LDA (VWN) predicts that tetragonal Nb₂Si in I4/mcm, #140 (using the Mo₂Si cell parameters) has a DOS within ~0.2 eV of EF of 0.671 states/eV per atom.
optB88-vdW gives hexagonal FeNiP in P-62m, #189 a DOS within ~0.2 eV of EF of 0.672 states/eV per atom, a spin polarisation near the Fermi level of -65.74 % and a maximum site-projected spin moment of 1.380 Bohr magnetons.
DFT-PBEsol gives TaSb2 in P4/nmm (on the lattice of HfSb2) a DOS within ~0.2 eV of EF of 0.557 states/eV per atom, a direction-averaged Drude plasma frequency of 3.811 eV, an unscreened plasma energy in the basal plane of 4.229 eV, a bare c-axis plasma frequency ωp,c of 2.791 eV, a direction-averaged ρλ of 18.19 10⁻¹⁶ Ω m² and a ρλ perpendicular to the c-axis of 15.20 10⁻¹⁶ Ω m².
r2SCAN+SOC predicts that AgPd in P3m1 has a DOS within ~0.2 eV of EF of 0.668 states/eV per atom and an average vF of 4.633 10⁵ m/s.